Computed values

amorphous In-Ga-Zn oxide (In:Ga:Zn = 10:1:1), O atom (bonded to 3 In and 1 Zn; 2.83 Å from the defect) at an O vacancy holding one H (charge +1; as H on metal; the missing O was bonded to 4 In; nearest metals In at 2.1 Å, In at 2.2 Å, In at 2.3 Å, In at 2.6 Å and In at 3.5 Å) by r2SCAN meta-GGA (remark: such values missed their lab check; a learned potential made the glass) → ¹⁷O quadrupole coupling constant (C_Q) -2.71 MHz, EFG asymmetry parameter η 0.56
bare W(110), reaction [S]* + Mo(CO)6 → [S]Mo(CO)5* + CO at a full inhibitor layer of benzenethiol (bound by PhSH → C6H5* + S* + ½ H2; 2.0 per nm²), 1.48 nm² cell, gas at 10 Pa by transition-state theory on optB88-vdW//r2SCAN+rVV10 (remark: not checked against measurements; from a constrained structure, not a true saddle; with estimated vibrations) → Arrhenius activation energy for reaction from the adsorbed state (250 °C) 0.23 eV, decadic logarithm of the rate coefficient in s⁻¹ for reaction out of the adsorbed state at 250 °C 10.9, log10(k_rev/s⁻¹) at 250 °C 4.4, log10 of the reactive uptake coefficient at 250 °C -4.0
dissociation of adsorbed Al(C₂H₅)Cl₂ into adsorbed Al(C₂H₅)Cl and an adsorbed Cl atom on Al-terminated γ-TiAl(110) by rev-vdW-DF2 (remark: this method puts whole depositions too far uphill) → reaction energy with each species adsorbed separately 0.18 eV
gaseous SnH(OMe)2, name: hydridodimethoxotin by binary-encounter-Bethe (BEB) theory on Hartree-Fock orbitals with an ωB97M-V threshold (remark: not checked against measurements) → electron-impact total ionization cross section (TICS) at 10 eV 0.197 Å², electron-impact total ionization cross section (TICS) at 12 eV 0.484 Å², electron-impact total ionization cross section (TICS) at 15 eV 1.59 Å², electron-impact total ionization cross section (TICS) at 20 eV 4.07 Å², electron-impact total ionization cross section (TICS) at 30 eV 8.07 Å², electron-impact total ionization cross section (TICS) at 50 eV 11.5 Å²
surface step CH₃N(CH₂)NH₂* + O* → CH₃N(CH)NH₂* + OH* on the (0001) face of ruthenium by rev-vdW-DF2 (remark: this method missed its lab check) → barrier height from the separately adsorbed reactants 1.56 eV
bare Si(100), with buckled dimers (p(2×2)), surface Si atom (bonded to 3 Si, and to C of the adsorbate; 0.3 Å below the adsorbate-free surface's top heavy atom) beside reacted AlHMe2 (split into CH4Al (on Si) and CH3 (on Si)), coverage 0.85 per nm² by r2SCAN on r2SCAN+rVV10 geometries (remark: other products may be lower) → Bader charge on Si in the ground state 0.66 e, Si Bader charge (core-hole state, incl. hole charge) -0.70 e
gas-phase reaction SnH3(NEtMe) → SnH2(NEtMe) + H by PBE0-D3(BJ) → Sn-H bond length to the leaving ligand in the reactant 1.721 angstrom, total Wiberg-Mayer bond order to the leaving ligand 0.90, inverse compliance constant of the breaking bond 207 N/m, net Bader charge on the leaving group in the reactant -0.36 e, vertical bond dissociation energy, electronic energy only 302 kJ mol⁻¹
near-interfacial V_O in model 2 of an amorphous SiO₂/InGaZnO₄ bilayer, both layers amorphous, 1.3 Å into the amorphous InGaZnO4 from interface 2, total charge +2, reaction: H in the O vacancy + H on a nearby anion → the vacancy + H2 by HISS + transition-state theory with a kT/h prefactor (remark: one path at one site in one model; not checked against measurements) → decadic logarithm of the ZPVE-corrected rate constant of the reverse reaction in s⁻¹ at 125 °C 10.3, decadic logarithm of the ZPVE-corrected rate constant of the reverse reaction in s⁻¹ at 400 °C 11.6
In,Nb-codoped polar orthorhombic Hf₀.₅Zr₀.₅O₂ (Pca2₁) with 12.5% In and 12.5% Nb on the cation sites, stress-free, one quasi-random Hf12Zr12In4Nb4O64 cell, single domain, axis 1 the long one and 3 along the polarization as counted from fluorite by r2SCAN meta-GGA (remark: not checked against measurements) → d33 -2.2 pm/V, d31 -10.0 pm/V, d32 -1.8 pm/V, d15 -6.5 pm/V, d24 7.9 pm/V, d33,f (clamped film, along c) -4.74 pm/V
additional ruthenium atom in the amorphous ZrO₂ matrix, charge +1, Fermi level at mid-gap, mean over cells' lowest sites by DD-PBE0 on r2SCAN geometries (remark: not checked against measurements; a learned potential made the glass) → solution energy relative to an isolated Ru atom -3.72 eV
amorphous SiO₂ with a methylated surface, used as a model of SiOCH, having 2.8 Si-CH₃ and 1.4 OH per square nanometer, reaction O-H* + RuCpEt(CO)2 → O-RuEt(CO)2* + CpH (RuCpEt(CO)2 = dicarbonyl(cyclopentadienyl)(ethyl)ruthenium) at a full inhibitor layer of bis(dimethylamino)dimethylsilane (bound by SiMe2(NMe2)2 + H* → SiC4H12N* + C2H7N; 0.7 per nm²), 1.45 nm² cell, gas at 10 Pa by transition-state theory on ωB97M-V//r2SCAN+rVV10 (remark: not checked against measurements; one patch of a glass that a learned potential made; the slab may have a lower form; with estimated vibrations) → log10 of the net rate per site in s⁻¹ at 150 °C, for this reaction in the absence of competing ones -19.7, log10 of the net rate per site in s⁻¹ at 250 °C, for this reaction in the absence of competing ones -15.4, log10 of the net rate per site in s⁻¹ at 350 °C, for this reaction in the absence of competing ones -12.8
polar orthorhombic (Pca21) HfO2 with Pr on 6.25% of the cation sites and compensating vacancies on 1.56% of the O sites, stress-free, one quasi-random Hf30Pr2O63 cell by r2SCAN+rVV10 (remark: not checked against measurements) → a 5.260 angstrom, lattice parameter b 5.042 angstrom, unit-cell parameter c 5.084 angstrom
Pd at the Σ11 (113)[1-10] symmetric tilt grain boundary in fcc Cu, one solute atom per 0.85 nm² by RPBE (remark: only its sign in r2SCAN was checked against measurements) → free-surface minus interface segregation energy per solute atom (Rice-Wang, negative = embrittling), with the solute at its as-cleaved surface site 0.07 eV
a-Al₂O₃ slab with 7.2 surface OH per nm², reaction O-H* + MoO2Br2 → O-MoO2Br* + HBr, 1.11 nm² cell, gas at 10 Pa by transition-state theory on optB88-vdW//r2SCAN+rVV10 (remark: r2SCAN+rVV10 missed its lab check on sticking probabilities; one patch of a glass that a learned potential made; other bonds change too; the slab has a lower form) → log10(k_rev/s⁻¹) at 250 °C 8.1, log10 of the reactive uptake coefficient at 250 °C 0.0
β-Si₃N₄(0001) with mixed OH/NH termination (6.0 and 6.0 groups per nm², respectively), reaction Ru(chd)(CO)3 → Ru(chd)(CO)2* + CO (Ru(chd)(CO)3 = tricarbonyl(1,3-cyclohexadiene)ruthenium), 1.50 nm² cell, gas at 10 Pa by transition-state theory on ωB97M-V//r2SCAN+rVV10 (remark: r2SCAN+rVV10 missed its lab check on sticking probabilities; the slab has a lower form) → log10 of the net rate per site in s⁻¹ at 150 °C, for this reaction in the absence of competing ones -10.4, log10 of the net rate per site in s⁻¹ at 250 °C, for this reaction in the absence of competing ones -8.6, log10 of the net rate per site in s⁻¹ at 350 °C, for this reaction in the absence of competing ones -7.3, log10 of the net rate per site in s⁻¹ at 450 °C, for this reaction in the absence of competing ones -6.4
amorphous In-Zn-O with In:Zn = 1:3, Zn atom (bonded to 4 O; 3.94 Å from the defect) at an O vacancy (charge +2; the missing O was bonded to 4 In; nearest metals In at 2.2 Å, In at 2.5 Å, In at 2.6 Å, In at 2.6 Å and Zn at 2.9 Å) by HSE06 on r2SCAN geometries (remark: such values missed their lab check; a learned potential made the glass) → QCC C_Q for Zn-67 21.8 MHz
hydroxylated monoclinic HfO2(-111), with 2.3 terminal OH, 2.3 bridging OH and 2.3 H2O per nm², surface O atom (bonded to H and 3 Hf; donating an H bond to O; 1.5 Å below the adsorbate-free surface's top heavy atom) beside reacted acetic acid (split into C2H3O2 (on Hf) and H (on O)), coverage 0.76 per nm² by r2SCAN+rVV10 (remark: other products may be lower) → d_O-H 1.00 angstrom, minimum O–Hf bond length 2.23 angstrom, maximum bond distance r_max(O–Hf) 2.33 angstrom, H···A contact length of the donated hydrogen bond (A = O) 1.63 angstrom
the gas-phase reaction SiH3OCH3 → SiHOCH3 + H2 by r2SCAN+rVV10//PBE0-D3(BJ) (remark: not checked against measurements) → enthalpy change for the reaction at 298 K 191.9 kJ mol⁻¹
gaseous CoFCl2, name: dichlorofluorocobalt by ωB97M-V//ωB97X-D3(BJ) (remark: not checked against measurements) → first vertical ionization energy 11.79 eV, AIE (cation rearranges) 10.70 eV, vertical electron affinity 4.00 eV, adiabatic electron affinity 4.42 eV
monoclinic (P21/c) Hf0.5Zr0.5O2 with Ga on 12.5% of the cation sites and Ta on 12.5% of the cation sites, stress-free, one quasi-random Hf12Zr12Ga4Ta4O64 cell by DFT-LDA (remark: not checked against measurements) → pseudocubic short-axis length 5.023 angstrom, intermediate pseudo-cubic cell parameter 5.079 angstrom, longest cell edge in the pseudocubic setting 5.228 angstrom
amorphous InGaZnO4 (cooled at 3 K/ps), O atom (bonded to 1 In, 2 Ga and 1 Zn; 2.88 Å from the defect) at an O vacancy holding two H (charge +2; as one H on metal and a hydroxyl; the missing O was bonded to 3 In and 1 Zn; nearest metals In at 2.1 Å, In at 2.1 Å, In at 2.6 Å, Zn at 2.7 Å and Ga at 3.2 Å) by r2SCAN meta-GGA (remark: not checked against measurements; a learned potential made the glass; without the cell's charged background, about 0.2 eV higher per unit of positive charge; with the core hole its sign may differ) → initial-state ΔBE(O 1s) vs. the O mean in the defect-free film 0.07 eV, defect-induced initial-state shift in the O 1s binding energy of the same atom 0.32 eV
TiO₂ termination of the clean tetragonal SrTiO₃(001) surface, etch step COF2(g) → COF (on 1 O and 1 Ti) + F (on 1 Ti) (COF2 breaking its C-F bond), 1.21 nm² cell by rev-vdW-DF2//r2SCAN+rVV10 (remark: not checked against measurements) → ΔE from the separated reactants to the product -2.67 eV
complex of IrF₅ with CH₃F produced in the gas-phase abstraction reaction between IrF₆ and CH₃, triplet by PW6B95-D3(BJ)//ωB97X-D3(BJ) (remark: not checked against measurements; strong spin-orbit coupling is left out) → enthalpy relative to the separated reactants at 298 K -256.3 kJ mol⁻¹
loss of one H atom from adsorbed CHNH to the surface, forming HCN* and H*, on Si-terminated WSi₂(112) in the tetragonal phase by rev-vdW-DF2 (remark: not checked against measurements; the surface itself rearranges) → reaction energy with each species adsorbed separately -0.31 eV
AlN, Ru_Al, net spin 1 μB at charge +2 and 0 μB at charge +1 by HSE06 hybrid DFT (remark: such barriers missed their lab check, and real ones can be far lower) → E_b (Marcus), hole capture, q = +1 0.02 eV
Al(CH₃)₃_ads + MoO₂I₂_ads → Al(CH₃)₃I_ads + MoO₂I_ads over Mo(110) by RPBE//rev-vdW-DF2 (remark: close to its periodic image, so may depend on the cell's size; only an estimate, as no saddle converged) → barrier height from the separately adsorbed reactants 1.37 eV
wurtzite AlN co-doped with Ca (8.33% of cation sites) and Si (8.33% of cation sites), (0001) film at -1% biaxial strain, one quasi-random Al40Ca4Si4N48 cell, single domain by DFT-LDA (remark: not checked against measurements) → e33 1.47 C/m², e31 -0.63 C/m², e15 -0.50 C/m², e31,f -1.13 C/m²
free pair of neutral oxygen and mercury atoms, lowest electronic state found, head-on collision, by centre-of-mass energy by scalar-relativistic MP2 (remark: not checked against measurements) → closest-approach distance at 1 eV 1.611 angstrom, closest-approach distance at 3 eV 1.509 angstrom, closest-approach distance at 10 eV 1.346 angstrom, closest-approach distance at 30 eV 1.158 angstrom, closest-approach distance at 100 eV 0.923 angstrom, closest-approach distance at 300 eV 0.707 angstrom
polar orthorhombic HfO₂ whose cation sites are 12.5% Al and 6.25% Ge, with 3.12% of the O sites vacant to compensate, stress-free, one quasi-random Hf26Al4Ge2O62 cell by DFT-LDA (remark: not checked against measurements; the polar phase is strongly distorted) → a 5.151 angstrom, lattice parameter b 4.943 angstrom, unit-cell parameter c 4.949 angstrom
perovskite-type LaAlO₃, (111) film at -2% biaxial strain, space group C2/m by DD-PBE0 on r2SCAN+rVV10 geometries (remark: not checked against measurements; its symmetry isn't settled) → theoretical E_gap 5.51 eV
monolayer MoS2, after replacing 0.7 S per nm² by 2 O each, 1.40 nm² cell by r2SCAN+rVV10 → number of cleaved back bonds in the supercell 0.0
one B atom filling a single Si vacancy 3.4 Å beneath the Si/Ti-terminated (210) facet of TiSi, axes b < c < a by BEEF-vdW on rescaled rev-vdW-DF2 geometries (remark: the same calculation in rev-vdW-DF2 missed its lab check on pure metals) → E_subst for B replacing Si, with μ(B) = E(BH₃, gas) − (3/2)E(H₂, gas) and μ(Si) = E(solid Si) per atom -0.51 eV, energy of the impurity at this site relative to the same kind of site 5.0 Å deep (negative means more stable here) -0.11 eV